DFT results

MoRhCu₄ (F4̄3m)
functional: r2SCAN-L
E_f: 0.12 eV per atom